MACE-MPA-0 (machine-learned potential) predicts that Hg₂Cd₄S₄TeSe (space group P1, #1) (+1.5% (001) biaxial strain) has a volume of 29 Å³/atom.
r2SCAN predicts that ordered RbVBr₂.₅Cl₀.₅ (space group Amm2, #38) (remark: not the ground state; doubtful) has a hole mass (harmonic mean over directions) of 2.854 m_e.